Calculated properties

Calculations on the F-43m CdSe (110)/Pca21 HfO2 (110) heterojunction with r2SCAN+rVV10 with HSE06 band edges yield a valence-band offset (film minus the substrate) of 2.01 eV and a conduction-band offset (film minus the substrate) of -2.64 eV. With r2SCAN+rVV10 with HSE06 band edges, we obtain for the Fm-3m SnTe (100)/Fm-3m MgO (100) heterojunction a valence-band offset (film minus the substrate) of 2.63 eV and a conduction-band offset (film minus the substrate) of -3.81 eV.